FeS (P42/mmc) / r²SCAN / formation enthalpy: -0.47 eV/atom; vs experiment: FeS (troilite, P-62c): formation enthalpy -100 kJ/mol (298.15 K)
F7Gd2Rb (Cmmm) / GGA-PBE / formation enthalpy: -3.82 eV/atom
Cl8Mn3Na2 (R-3m) / r²SCAN / formation enthalpy: -1.77 eV/atom
Al3CuLi2 (P63/mmc) / GGA-PBE / formation enthalpy: -0.16 eV/atom
Br3Ti (P-1) / r2SCAN+U+rVV10 / formation enthalpy: -1.43 eV/atom; vs experiment: Br3Ti (phase not stated): formation enthalpy -550.2 kJ/mol, or -1.426 eV/atom (298.15 K)
C7H4NCl (P1) / r2SCAN+D4 / formation enthalpy: 0.20 eV/atom
CoO3Rb2 (Cmme) / HSE / formation enthalpy: -1.29 eV/atom
AlSi2P5 (P21) / r²SCAN / formation enthalpy: -0.27 eV/atom